With RPA@r2SCAN, we obtain for GaCsH4 (No. 216) an E_form of -0.24 eV/atom.